First-principles data

CaYRu2O6 (space group Imm2)
functional: r²SCAN
volume: 12 Å³/atom